Simulation summary

1. Cl on the Al site at the coincidence interface between Al3Sc(111) and O-terminated α-quartz SiO2(0001), substitutional solute on the Al sublattice at 0.4 Å from the interfacial plane, 0.87 nm² per solute, 3:4 supercell matching, rotation 30°, in-plane strain in SiO2 of 1.7% and 1.7%: DFT-r2SCAN (remark: not checked against measurements; an idealized interface, with no sites tried inside the SiO2; the partner has distorted; a lower structure may exist) segregation energy relative to a substitutional site in bulk Al3Sc (negative = favorable segregation) -3.93 eV
2. substitutional S on the Al sublattice at the L12 Al3Sc Σ11[1-10](113) STGB, 1.11 nm² per solute atom: DFT-r2SCAN (remark: not checked against measurements) solute binding energy at the most stable site relative to a substitutional site in bulk Al3Sc, negative if bound -1.01 eV
3. Cl occupying Sc sites at the coincidence-lattice interface of Al3Sc(111) against N-terminated TaN(0001) (WC structure), solute occupying the most open Sc site, one per 0.87 nm², surface cells matched 1:4, rotated by 0°, TaN strained -1.6% and -1.6%: DFT-r2SCAN (remark: not checked against measurements; an idealized interface, with no sites tried inside the TaN) segregation energy relative to a substitutional site in bulk Al3Sc (negative = favorable segregation) -1.20 eV